Calculated properties

Crystal; System; Theory; Remark; Result
a-InGaZnO4 at a low density of 5.53 g/cm³; "Ga atom (bonded to 4 O; 3.04 Å from the defect) at an O vacancy holding one H (charge -1; as H on metal; the missing O was bonded to 2 In, 1 Ga and 1 Zn; nearest metals Zn at 1.6 Å, In at 2.0 Å, In at 2.7 Å, Ga at 3.3 Å and Zn at 3.4 Å)"; LAK on r2SCAN geometries; "such values missed their lab check; a learned potential made the glass; metals trap two of the electrons, and in HSE06 such forms are almost never as stable as charge +1; includes a lasting rearrangement of the glass"; ⁷¹Ga quadrupole coupling C_Q (eQV_zz/h) -20.8 MHz
amorphous phase of In-Ga-Zn-O with 2:2:1 cation stoichiometry; Ga atom (bonded to 5 O at 1.85 to 2.04 Å) (the lower in coupling of 2 such), sample 6, generated by quenching, no defect introduced; LAK on r2SCAN geometries; "such values missed their lab check; a learned potential made the glass"; ⁷¹Ga quadrupole coupling C_Q (eQV_zz/h) -20.5 MHz
amorphous indium gallium oxide with an atomic In:Ga ratio of 1:5; "Ga atom (bonded to 4 O; 3.25 Å from the defect) at an O vacancy holding two H (charge 0; as two H on metals; the missing O was bonded to 3 Ga; nearest metals Ga at 2.0 Å, Ga at 2.0 Å, Ga at 2.5 Å, Ga at 3.2 Å and Ga at 3.6 Å)"; DFT (r2SCAN); "such values missed their lab check; a learned potential made the glass"; "⁷¹Ga quadrupole coupling C_Q (eQV_zz/h) 13.9 MHz; η_Q 0.19"
amorphous Ga2O3; "Ga atom (bonded to 4 O; to 5 O without the defect; 2.25 Å from the defect) at an O vacancy (charge 0; the missing O was bonded to 3 Ga; nearest metals Ga at 1.5 Å, Ga at 1.6 Å, Ga at 2.2 Å, Ga at 3.4 Å and Ga at 3.5 Å)"; DFT (r2SCAN); "such values missed their lab check; a learned potential made the glass; the sign means little, as η is near 1"; "⁷¹Ga quadrupole coupling C_Q (eQV_zz/h) 19.5 MHz; η_Q 0.98"
amorphous phase of In-Ga-Zn-O with 3:1:2 cation stoichiometry; Ga atom (bonded to 4 O at 1.80 to 1.90 Å), sample 3, generated by quenching, no defect introduced; DFT (r2SCAN); "such values missed their lab check; a learned potential made the glass"; "⁷¹Ga quadrupole coupling C_Q (eQV_zz/h) -16.2 MHz; η_Q 0.20"
amorphous phase of In-Ga-Zn-O with 1:3:2 cation stoichiometry; Ga atom (bonded to 5 O at 1.83 to 2.08 Å), sample 3, generated by quenching, no defect introduced; r2SCAN with semicore states; "such values missed their lab check; a learned potential made the glass"; ⁷¹Ga quadrupole coupling C_Q (eQV_zz/h) -26.5 MHz
amorphous In-Ga oxide (In:Ga = 3:1); "Ga atom (neighbours O at 1.80, 1.85 and 1.87 Å; H at 1.61 Å; nearest metal In at 3.02 Å; 1.61 Å from the defect) at an O vacancy holding two H (charge 0; as two H on metals; the missing O was bonded to 1 In and 2 Ga; nearest metals Ga at 1.8 Å, In at 2.2 Å, Ga at 2.5 Å, Ga at 2.9 Å and Ga at 3.5 Å)"; DFT (r2SCAN); "such values missed their lab check; a learned potential made the glass"; "⁷¹Ga quadrupole coupling C_Q (eQV_zz/h) 13.9 MHz; η_Q 0.61"
amorphous phase of In-Ga-Zn-O with 4:2:3 cation stoichiometry; "Ga atom (bonded to 4 O; 3.58 Å from the defect) at an O vacancy holding two H (charge +2; as one H on metal and a hydroxyl; the missing O was bonded to 3 In; nearest metals In at 2.1 Å, In at 2.5 Å, Zn at 2.8 Å, In at 2.9 Å and Zn at 3.4 Å)"; DFT (r2SCAN); "such values missed their lab check; a learned potential made the glass"; "⁷¹Ga quadrupole coupling C_Q (eQV_zz/h) 15.8 MHz; η_Q 0.85"
amorphous phase of In-Ga-Zn-O with 1:4:1 cation stoichiometry; "Ga atom (bonded to 4 O; 3.97 Å from the defect) at interstitial H (charge +1; as a hydroxyl; nearest metals Ga at 2.5 Å, Ga at 2.5 Å, Ga at 2.7 Å, Ga at 2.7 Å and Ga at 2.8 Å)"; HSE06 on r2SCAN geometries; "such values missed their lab check; a learned potential made the glass"; ⁷¹Ga quadrupole coupling C_Q (eQV_zz/h) 15.1 MHz